Calculated properties

the gas-phase dissociative ionization e⁻ + HfF4(AsH3) → HfF4⁺ + AsH3 + 2 e⁻ by CCSD(T)//ωB97X-D3(BJ) (remark: not checked against measurements) => thermochemical threshold energy at 0 K 14.64 eV
gas-phase dissociative electron attachment e⁻ + NbF4(OtBu) → NbF3(OtBu) + F⁻ by B2GP-PLYP-D3(BJ)//ωB97X-D3(BJ) (remark: not checked against measurements) => thermochemical threshold energy at 0 K 2.10 eV
gas-phase dissociative electron attachment e⁻ + Zr(OMe)4(OMe2) → Zr(OMe)4⁻ + Me2O by B2GP-PLYP-D3(BJ)//ωB97X-D3(BJ) (remark: not checked against measurements) => thermochemical threshold energy at 0 K 1.10 eV
gas-phase electron-impact dissociative ionization e + Fe(CO)4(N2) → Fe(CO)4⁺ + N2 + 2e by PBE0-D3(BJ)//ωB97X-D3(BJ) (remark: the double hybrid and the other functionals disagree; a ground state's spin is unsure) => thermochemical threshold energy at 0 K 7.77 eV
gas-phase dissociative electron attachment e⁻ + BCl2(StBu) → BCl2 + StBu⁻ by CCSD(T)//ωB97X-D3(BJ) (remark: not checked against measurements) => thermochemical threshold energy at 0 K 2.34 eV
gas-phase dissociative ionization e⁻ + Mo(vtms)(CO)5 → Mo(CO)5⁺ + SiMe3(vinyl) + 2 e⁻, vtms: vinyltrimethylsilane by PBE0-D3(BJ)//ωB97X-D3(BJ) (remark: not checked against measurements) => thermochemical threshold energy at 0 K 9.55 eV
gas-phase dissociative electron attachment e⁻ + Se(NH2)(NHtBu) → Se(NHtBu) + NH2⁻ by ωB97M-V//ωB97X-D3(BJ) (remark: not checked against measurements) => thermochemical threshold energy at 0 K 1.55 eV
gas-phase ion-pair formation e⁻ + Y(NH2)(OEt)2 → Y(NH2)(OEt)⁺ + OEt⁻ + e⁻ by PBE0-D3(BJ)//ωB97X-D3(BJ) (remark: not checked against measurements) => thermochemical threshold energy at 0 K 8.50 eV
gas-phase dissociative electron attachment e⁻ + S(NHMe)(NEtMe) → S(NEtMe)⁻ + NHMe by PBE0-D3(BJ)//ωB97X-D3(BJ) (remark: not checked against measurements) => thermochemical threshold energy at 0 K 1.08 eV
gas-phase dissociative electron attachment e⁻ + BMe3(NHMe2) → BMe2(NHMe2)⁻ (as loosely held pieces) + CH3 by B2GP-PLYP-D3(BJ)//ωB97X-D3(BJ) (remark: not checked against measurements) => thermochemical threshold energy at 0 K 4.70 eV
gas-phase ion-pair formation e⁻ + Ta(NtBu)(NH2) → Ta(NtBu)⁺ + NH2⁻ + e⁻ by CCSD(T)//ωB97X-D3(BJ) (remark: not checked against measurements; spin-contaminated; a ground state's spin is unsure) => thermochemical threshold energy at 0 K 10.34 eV
the gas-phase dissociative electron attachment e⁻ + NbF5(SMe2) → NbF4(SMe2) + F⁻ by ωB97M-V//ωB97X-D3(BJ) (remark: not checked against measurements) => thermochemical threshold energy at 0 K 1.95 eV
gas-phase dissociative ionization e⁻ + Mg(iPr)2 → Mg(iPr) + iPr⁺ + 2 e⁻ by CCSD(T)//ωB97X-D3(BJ) (remark: not checked against measurements) => thermochemical threshold energy at 0 K 9.56 eV
gas-phase dissociative ionization e⁻ + SbMe2(NEtMe) → SbMe(NEtMe) + CH3⁺ + 2 e⁻ by PBE0-D3(BJ)//ωB97X-D3(BJ) (remark: not checked against measurements) => thermochemical threshold energy at 0 K 12.37 eV
electron-induced loss of a singly charged hydrogen cation from gas-phase TeH(NiPr2) leaving neutral Te(NiPr2) and 2 free electrons by CCSD(T)//ωB97X-D3(BJ) (remark: not checked against measurements) => thermochemical threshold energy at 0 K 16.04 eV
gas-phase dissociative ionization e⁻ + SiCl(NMe2) → SiCl + NMe2⁺ (rearranged) + 2 e⁻ by PBE0-D3(BJ)//ωB97X-D3(BJ) (remark: not checked against measurements) => thermochemical threshold energy at 0 K 9.79 eV
gas-phase dissociative electron attachment e⁻ + NbF5(PMe3) → NbF4(PMe3) + F⁻ by r2SCAN-D4//ωB97X-D3(BJ) (remark: not checked against measurements) => thermochemical threshold energy at 0 K 2.33 eV
electron-induced loss of a singly charged chlorine cation from gas-phase MoCl5(NiPr2) leaving neutral MoCl4(NiPr2) and 2 free electrons by ωB97M-V//ωB97X-D3(BJ) (remark: not checked against measurements; spin-contaminated) => thermochemical threshold energy at 0 K 13.88 eV
the gas-phase dissociative ionization e⁻ + SiCl3(hfac) → SiCl2(hfac) + Cl⁺ + 2 e⁻, hfac: hexafluoroacetylacetonato by B2GP-PLYP-D3(BJ)//ωB97X-D3(BJ) (remark: not checked against measurements) => thermochemical threshold energy at 0 K 15.36 eV
gas-phase dissociative ionization e⁻ + BMe3(NHMe2) → BMe3⁺ + HNMe2 + 2 e⁻ by B2GP-PLYP-D3(BJ)//ωB97X-D3(BJ) (remark: not checked against measurements) => thermochemical threshold energy at 0 K 10.52 eV
the gas-phase dissociative electron attachment e⁻ + Mg(NH2)(NHtBu) → Mg(NH2)⁻ + NHtBu by B2GP-PLYP-D3(BJ)//ωB97X-D3(BJ) (remark: not checked against measurements) => thermochemical threshold energy at 0 K 2.37 eV
gas-phase dissociative ionization e⁻ + ScCl2(NHtBu) → ScCl2 + NHtBu⁺ (rearranged) + 2 e⁻ by ωB97M-V//ωB97X-D3(BJ) (remark: not checked against measurements; unsure, as CCSD(T) disagrees) => thermochemical threshold energy at 0 K 9.04 eV
gas-phase dissociative ionization e⁻ + Ga(OH)(Me-amd)2 → Ga(OH)(Me-amd)⁺ + Me-amd + 2 e⁻, Me-amd: N,N'-dimethylacetamidinato by PBE0-D3(BJ)//ωB97X-D3(BJ) (remark: not checked against measurements) => thermochemical threshold energy at 0 K 9.32 eV
the gas-phase dissociative ionization e⁻ + Pt(CO)3(py) → Pt(CO)2(py)⁺ + CO + 2 e⁻, py: pyridine by PBE0-D3(BJ)//ωB97X-D3(BJ) (remark: not checked against measurements) => thermochemical threshold energy at 0 K 7.81 eV